1. yttrium gallium sulfide (Y4GaS3) (I4/mmm, No. 139): r2SCAN minimum yttrium–gallium bond distance d_min 2.81 Å, minimum yttrium–sulfur bond distance d_min 2.81 Å
2. Ba4PdO6 (R-3c): r2SCAN effective mass of conduction electrons within the a–b plane 4.2 m_0, electron effective mass along the c axis 3.6 m_0